Calculated properties

[PBE] AgPb4O4Cl, 2D form, +1% in-plane biaxial strain: energy relative to the unstrained structure = 0.676 meV atom⁻¹, avg. in-plane σ_2D (tension > 0) = 0.372 N/m
[SevenNet-0 (machine-learned potential)] RuCo2NiSi8 (#160), uniaxially strained by -3% along [11-20]: energy relative to the unstrained structure = 0.987 meV atom⁻¹, uniaxial tensile stress (negative in compression) = -0.677 GPa
[PET-OMAD-S (machine-learned potential)] ZrPtSi2 (Pmc21), -1% uniaxial strain along [010]: energy relative to the unstrained structure = 0.959 meV atom⁻¹, uniaxial tensile stress (negative in compression) = -1.872 GPa
[non-SCC DFTB (tight binding)] SiO2 (#198), uniaxially strained by +1.2% along [110]: energy relative to the unstrained structure = -5.923 meV atom⁻¹, uniaxial tensile stress (negative in compression) = 1.073 GPa
[LDA] WMoS2Te2 (P-6m2), -4.5% uniaxial strain along [1-100], other dimensions held: energy relative to the unstrained structure = 28.12 meV atom⁻¹, uniaxial tensile stress (negative in compression) = -9.505 GPa
[PBEsol] YAl3O6 (R3), +1.6% uniaxial strain along [0001]: energy relative to the unstrained structure = 1.939 meV atom⁻¹, uniaxial tensile stress (negative in compression) = 4.350 GPa
[CHGNet 0.3.0 (machine-learned potential)] CuFeV4O12 (#2), uniaxially strained by +1% along [100]: energy relative to the unstrained structure = 0.112 meV atom⁻¹, uniaxial tensile stress (negative in compression) = 0.256 GPa
[PBEsol] ordered Mg0.625Cd0.375S (#81), uniaxially strained by -0.5% along [100]: energy relative to the unstrained structure = 0.061 meV atom⁻¹, uniaxial tensile stress (negative in compression) = -0.137 GPa
[PBE+D3(BJ)] NbW2MoS8 (#156), under biaxial strain of +2% in the (0001) plane, other dimensions fixed: energy relative to the unstrained structure = 11.47 meV atom⁻¹, average in-plane normal stress (+ tensile, − compressive) = 5.265 GPa
[EAM (force field)] WMo2 (#164), +0.5% isotropic strain within the (0001) plane: energy relative to the unstrained structure = 1.181 meV atom⁻¹, average in-plane normal stress (+ tensile, − compressive) = 2.407 GPa
[PBEsol] Pb2ZrTiO6 (I4/m), +2% biaxial strain in the (110) plane, other dimensions held: energy relative to the unstrained structure = 12.32 meV atom⁻¹, average in-plane normal stress (+ tensile, − compressive) = 7.593 GPa
[PET-MAD-S 1.6+D3(BJ) (machine-learned potential)] Sn3S2Se4, sheet, +1.6% biaxial strain in its plane: energy relative to the unstrained structure = 5.742 meV atom⁻¹, avg. in-plane σ_2D (tension > 0) = 1.356 N/m
[PET-OMat-S (machine-learned potential)] InGa2Al2Sb5 (R3m), +3.6% shear strain between [11-20] and [1-100]: energy relative to the unstrained structure = 3.413 meV atom⁻¹, shearing stress = 0.973 GPa
[MACE-MPA-0 (machine-learned potential)] 4H-SiC, -0.5% isotropic strain within the (10-10) plane: energy relative to the unstrained structure = 0.869 meV atom⁻¹, average in-plane normal stress (+ tensile, − compressive) = -2.654 GPa
[EAM (force field)] Fe3PdNi2 (#12), -2% isotropic strain within the (001) plane: energy relative to the unstrained structure = 7.999 meV atom⁻¹, average in-plane normal stress (+ tensile, − compressive) = -5.428 GPa
[PET-OMat-S (machine-learned potential)] Al2NP (#156), -2% isotropic strain within the (0001) plane: energy relative to the unstrained structure = 7.332 meV atom⁻¹, average in-plane normal stress (+ tensile, − compressive) = -4.074 GPa
[MACE-MPA-0+D3(BJ) (machine-learned potential)] B2AsSb (#160), uniaxially strained by +1% along [0001]: energy relative to the unstrained structure = 0.966 meV atom⁻¹, uniaxial tensile stress (negative in compression) = 1.953 GPa
[LDA] ε-InSe (#187), -1.5% isotropic strain within the (0001) plane: energy relative to the unstrained structure = 3.359 meV atom⁻¹, average in-plane normal stress (+ tensile, − compressive) = -1.304 GPa
[PET-OMAD-S (machine-learned potential)] ordered Sc0.25Al0.25In0.5N (#10), +1% isotropic strain within the (001) plane: energy relative to the unstrained structure = 2.824 meV atom⁻¹, average in-plane normal stress (+ tensile, − compressive) = 4.042 GPa
[Stillinger-Weber (force field)] ordered ZnSe0.5Te0.5 (#160), [0001] axis strained by +3%, remaining dimensions unchanged: energy relative to the unstrained structure = 8.337 meV atom⁻¹, uniaxial tensile stress (negative in compression) = 3.413 GPa
[SevenNet-l3i5 (machine-learned potential)] NaLiMn2S4 (Pmm2), -0.5% biaxial strain in the (001) plane (remark: not the ground state): energy relative to the unstrained structure = 0.252 meV atom⁻¹, average in-plane normal stress (+ tensile, − compressive) = -0.452 GPa
[PBE] WGeO4 (#52), under biaxial strain of +1% in the (010) plane, other dimensions fixed: energy relative to the unstrained structure = 1.025 meV atom⁻¹, average in-plane normal stress (+ tensile, − compressive) = 1.573 GPa
[PBEsol] ordered Zr0.25Ti0.75O2 (#6), uniaxially strained by -2% along [100]: energy relative to the unstrained structure = 0.778 meV atom⁻¹, uniaxial tensile stress (negative in compression) = -0.498 GPa
[MACE-MPA-0 (machine-learned potential)] CoFe3B4 (Pm), -3.6% biaxial strain in the (010) plane, other dimensions held: energy relative to the unstrained structure = 38.02 meV atom⁻¹, average in-plane normal stress (+ tensile, − compressive) = -24.61 GPa
[LDA] NiO (#131), uniaxially strained by -1% along [100]: energy relative to the unstrained structure = 0.714 meV atom⁻¹, uniaxial tensile stress (negative in compression) = -2.472 GPa
[PBE] Pb3SnSe4 (#123), [110] axis strained by +2.4%, remaining dimensions unchanged: energy relative to the unstrained structure = 5.332 meV atom⁻¹, uniaxial tensile stress (negative in compression) = 2.358 GPa
[SevenNet-l3i5+D3(BJ) (machine-learned potential)] Zr2FeSe2S2 (Cm), +0.5% biaxial strain in the (001) plane: energy relative to the unstrained structure = 0.408 meV atom⁻¹, average in-plane normal stress (+ tensile, − compressive) = 0.657 GPa
[LDA] TaNbAs2 (Imm2), +1% biaxial strain in the (001) plane: energy relative to the unstrained structure = 3.151 meV atom⁻¹, average in-plane normal stress (+ tensile, − compressive) = 3.122 GPa
[MACE-MPA-0 (machine-learned potential)] RbLaAu4O8 (#82), under biaxial strain of -3.6% in the (001) plane, other dimensions fixed: energy relative to the unstrained structure = 23.04 meV atom⁻¹, average in-plane normal stress (+ tensile, − compressive) = -7.305 GPa
[PBEsol] C, sheet, +0.5% biaxial strain in its plane: energy relative to the unstrained structure = 1.010 meV atom⁻¹, avg. in-plane σ_2D (tension > 0) = 2.081 N/m
[rVV10] ScSnGeSbSe5 (#156), -2% isotropic strain within the (0001) plane: energy relative to the unstrained structure = 6.174 meV atom⁻¹, average in-plane normal stress (+ tensile, − compressive) = -1.931 GPa
[Tersoff (force field)] Ge2Si (#119), under biaxial strain of +2% in the (001) plane, other dimensions fixed: energy relative to the unstrained structure = 10.07 meV atom⁻¹, average in-plane normal stress (+ tensile, − compressive) = 3.560 GPa